Simulation summary

- hydroxylated (101) face of α-cristobalite SiO₂ with 4.9 OH nm⁻² present as single silanols, band of the rock of CH3 bonded to N (mixed with the N-C stretch of CH3 bonded to N; antisymmetric deformation of CH3 bonded to N; the highest in wavenumber of 3 such; one mode per cell) at the reacting site after the step O-Hf(C5H5)(NMe2)2* → O-HfH(C5H5)(NMe2)* + MeN=CH2 (earlier: HfCp(NMe2)3 binds at O-H and loses NMe2 as HNMe2), 1.6 nm² cell: rev-vdW-DF2 (remark: such values missed their lab check in r2SCAN+rVV10; the product may have lower forms) band position (harmonic approximation) 1247 cm⁻¹
- β-trisilicon tetranitride, complex formed by Si-site B and Si-site P (B_Si–P_Si), charge +1, C1 symmetry, local vibrational mode: the 2nd highest of 2 found about its light atoms, in a phonon gap: DFT-r2SCAN (remark: its lab check passed, but had no case like this; the defect has a further local mode, which wasn't calculated; may lie within the host's longitudinal optical band) harmonic wavenumber ν̃ 762 cm⁻¹, ω_harm (84-site cell, 1 k-point) 762 cm⁻¹, ω_harm (defect B: ¹¹B → ¹⁰B) 765 cm⁻¹, harmonic LVM frequency for ¹⁵N instead of ¹⁴N at one nitrogen located 1.65 Å from the defect phosphorus 755 cm⁻¹
- clean (0001) surface of ruthenium, band of the C-H stretch of CH bonded to two C and Ru (the lower in wavenumber of 2 such; 4 modes per cell) at the reacting site after the step RuCp2 → Ru(C5H5)* + C5H5*, 1.0 nm² cell: rev-vdW-DF2 (remark: such values missed their lab check in r2SCAN+rVV10; the product may have lower forms) harmonic vibrational frequency (intensity-weighted average) 3078 cm⁻¹
- clean (110) surface of molybdenum, band of the antisymmetric deformation of CH3 bonded to Mo and Si (mixed with the umbrella of CH3 bonded to Mo and Si; the lower in wavenumber of 2 such; one mode per cell) at the reacting site after the step SiMe3(NMe2) → SiMe3* + NMe2*, 1.1 nm² cell: rev-vdW-DF2 (remark: such values missed their lab check in r2SCAN+rVV10; the product may have lower forms) band position (harmonic approximation) 1276 cm⁻¹
- a-InGaZnO₄ surface at a coverage of 6.9 OH/nm², band of the W-F stretch of F bonded to W (the highest in wavenumber of 3 such; one mode per cell) at the reacting site before the step O-WF5* + H2O → O-WF4(OH)* + HF (earlier: WF6 binds at O-H and loses F as HF), 1.2 nm² cell: rev-vdW-DF2 (remark: such values missed their lab check in r2SCAN+rVV10; one small patch, and a learned potential made the glass) band position (harmonic approximation) 648 cm⁻¹
- otherwise Cl-terminated Si(001)-2×1, band of the antisymmetric Si-Cl stretch of Cl bonded to Si (one mode per cell) at the reacting site after the step SiHCl3(g) → SiHCl2* + Cl* (at the two atoms of one dimer (bare Si and bare Si)), 2.4 nm² cell: r2SCAN+rVV10 (remark: the product may have lower forms) band position (harmonic approximation) 586 cm⁻¹, harmonic frequency with H replaced by D 601 cm⁻¹
- GaN(10-10) with 1 ML NH₂ atop surface Ga and 1 ML H atop surface N (one per site), band of the wag of NH2 bonded to Ga (2 modes per cell) at the reacting site before the step N-H* + SiMe3(NMe2) → N-SiMe3* + HNMe2, 1.0 nm² cell: rev-vdW-DF2 harmonic vibrational frequency (intensity-weighted average) 705 cm⁻¹